Simulation summary

trigonal Mg2SSe (P3m1, No. 156), (11-20)-oriented surface, 8.3 Å slab by PBE+D3(BJ) => ionization energy 6.39 eV